Ni<sub>7</sub>Mo in P-6m2, +1% (0001) biaxial strain by DFT (r2SCAN) -> density of states within about 0.2 eV of the Fermi level 1.109 states/eV per atom, energy relative to the unstrained cell 3.033 meV/atom, mean in-plane stress, positive in tension 4.245 GPa
MgHf<sub>2</sub>C in Cmcm by DFT (PBEsol) -> density of states within about 0.2 eV of the Fermi level 0.516 states/eV per atom